Calculated properties

ωB97X-D3(BJ) predicts that gaseous CoCp(CNMe)⁻ (doublet, anion of: (cyclopentadienyl)(methyl isocyanide)cobalt) has a zero-point energy of 3.500 eV.
ωB97X-D3(BJ) predicts that gaseous SeEtCl⁻ (doublet, anion of: chloro(ethyl)selenium) has a zero-point energy of 1.810 eV.
ωB97X-D3(BJ) predicts that gaseous Fe(CO)3(N2)⁺ (quartet, cation of: tricarbonyl(dinitrogen)iron) (remark: a ground state's spin is unsure) has a zero-point energy of 0.814 eV.
ωB97X-D3(BJ) gives gaseous SiCl3(OMe)⁺ (doublet, cation of: trichloro(methoxy)silane) a zero-point energy of 1.234 eV.